Si(111), with one CH3 on each top Si atom, recoil ejection of Si from the surface, kick along the outward normal to the Si atom, which has 4 Si-Si bonds to the surface and lies 3.09 Å below the highest atom, 1.15 nm² cell at 0 K
functional: HSE06 on r²SCAN geometries
remark: the same calculation in r2SCAN missed its lab check on differences between elements' cohesive energies
frozen-atom removal energy (to take neutral Si far away with every atom frozen): 9.45 eV

Cl-terminated Si0.5Ge0.5(100)-(2×1) (one Cl per dimer atom), recoil ejection of GeCl from the surface, kick along the outward normal to the group GeCl as a whole, which has 1 Ge-Ge and 2 Ge-Si bonds to the surface and whose Ge lies 2.07 Å below the highest atom, 1.22 nm² cell at 0 K
functional: PBEsol on r²SCAN geometries
remark: not checked against measurements
frozen-atom removal energy (to take neutral GeCl far away with every atom frozen): 5.19 eV